Simulation summary

r2SCAN+U run on thallium cadmium manganese fluoride (Tl3CdMn2F9) (No. 164) finished: E above hull = 0.0 meV/atom, crystal density = 7.03 g/cc, ΔE_f with SOC = -2.437 eV per atom
r2SCAN+rVV10 run on MgHg4S5 (I-4m2) finished: mean Bader charge on magnesium atoms = 1.68 e, mean Bader charge on mercury atoms = 0.59 e, mean Bader charge on sulfur atoms = -0.81 e
r²SCAN run on yttrium iridium palladium boride (YIr2PdB) (No. 123) finished: B 2p electron count per atom (filled states) = 2.6, occupied B 2p band center relative to the Fermi level = -5.16 eV
r²SCAN run on intermetallic La3Mg2Ag3In (No. 38) finished: ħω_p (intraband, unscreened) = 2.94 eV, minimum unscreened plasma energy over polarizations = 2.33 eV, lowest plasmon energy = 11.23 eV, −ε_1/ε_2 at 633 nm = 0.45, solar absorptance of an opaque sample = 38 %, luminous transmittance of a 10 nm thick film = 29 %
r2SCAN+U run on SrCu2(SeO3)2Cl2 (No. 4) finished: mean Sr Bader volume = 17.4 Å³, mean Cu Bader volume = 10.6 Å³, mean Se Bader volume = 15.0 Å³, mean Cl Bader volume = 28.4 Å³, mean O Bader volume = 13.8 Å³
r²SCAN run on Sr2Pt3InGa4 (P-4m2) finished: atomic volume = 21 Å³ per atom
r2SCAN+rVV10 run on indium tin telluride (InSn2Te3) (No. 71) finished: G = 21.6 GPa, elastic modulus = 56.2 GPa, Poisson's ratio = 0.30, crystal density = 6.57 g/cc, B = 46.2 GPa, universal anisotropy factor A_U = 2.3
r2SCAN+rVV10 run on potassium sodium silver selenide (K2NaAgSe2) (No. 72) finished: E_f = -1.1 eV per atom
r2SCAN+rVV10 run on C2H8N4O4S2 (P-1) finished: E above hull = 68 meV/atom, cohesive energy (E_coh) = 4.17 eV per atom, crystal density = 1.90 g/cc
r²SCAN run on TaNbSe3 (P21/m) finished: Ta 5d electron count per atom (filled states) = 4.0, occupied Ta 5d band center relative to the Fermi level = -3.14 eV, Nb 4d electron count per atom (filled states) = 4.2, occupied Nb 4d band center relative to the Fermi level = -2.71 eV, Se 4p electron count per atom (filled states) = 4.4, occupied Se 4p band center relative to the Fermi level = -4.03 eV
r²SCAN run on intermetallic La3Hg2 (No. 139) finished: ρ × λ (worst axis) = 35.7 ×10⁻¹⁶ Ω m², spin polarization P of the electric current = -11 %
r2SCAN+rVV10 run on C6H3N3O9 (No. 4) finished: m*_h,b = 1.4 m₀, m_h* along c = 3.3 m₀